Computed values

## CsCl (cesium chloride), thin film exposing the (110) face, about 8 Å thick, with Tl for the outermost Cs
PBE0@PBE results
electron affinity: 3.18 eV